Calculated properties

Calculations on a (11-20)-oriented surface of rhombohedral MgCdHg2Te4 in R3m, no. 160 (4.6-Å-thick slab) with HSE12 yield an IP of 5.89 eV. Calculations on a (010)-oriented surface of monoclinic CaWO4 (calcium tungsten oxide) in P2/c, no. 13 (5.8-Å-thick slab) with MGGAC yield an IP of 8.10 eV. Calculations on the (11-20) surface of GaAl3P3As in P3m1 (5.8 Å film) with TM yield an IP of 5.71 eV. Calculations on a (100)-oriented surface of tetragonal BaSrCa2Sb2O in I4mm, no. 107 (4.8-Å-thick slab) with HISS yield an IP of 2.68 eV. With HSE06, we obtain for the (010) surface of PbSnS2 in C2/m (10.3 Å film) an IP of 4.21 eV. Calculations on the (110) surface of Sr2HgAsSb in Cmc21 (8.8 Å film) with r2SCAN yield an IP of 2.96 eV. Calculations on a (11-20)-oriented surface of rhombohedral Ga3AlN2P2 in R3m, no. 160 (3.5-Å-thick slab) with r2SCAN+SOC yield an IP of 5.99 eV. Calculations on a (100)-oriented surface of tetragonal AlB2N2P in I-4m2, no. 119 (8.9-Å-thick slab) with HSE06 yield an IP of 4.97 eV. Calculations on a (11-20)-oriented surface of rhombohedral Ca2BiSb in R3m, no. 160 (7.3-Å-thick slab) with HSE06 yield an IP of 3.94 eV. Calculations on a (010)-oriented surface of orthorhombic SrMgZn2F8 in Cmmm, no. 65 (10.6-Å-thick slab) with r2SCAN+D3(BJ) yield an IP of 7.63 eV. With HISS+SOC, we obtain for a (100)-oriented surface of orthorhombic ordered InSe0.5S0.5 in Pmn2_1, no. 31 (10.1-Å-thick slab) an IP of 6.28 eV. Calculations on a (100)-oriented surface of orthorhombic perovskite NaCoF3 (11.2-Å-thick slab) with HSE06 (remark: not the ground state) yield an IP of 6.88 eV. With PBEsol, we obtain for the (001) surface of CuSnSbSe3 in P21/m (8.7 Å film) an IP of 4.58 eV. With r2SCAN+D3(BJ), we obtain for V substituting for Ti in a sheet of TiS2I2 (1 in 8) an IP of 6.05 eV. Calculations on a (010)-oriented surface of monoclinic ordered Ga0.4Al0.6As in Cm, no. 8 (6.0-Å-thick slab) with r2SCAN+D3(BJ) yield an IP of 5.47 eV. With PBEsol, we obtain for a (100)-oriented surface of tetragonal Zr2N2O in I4/mmm, no. 139 (8.0-Å-thick slab) an IP of 4.77 eV.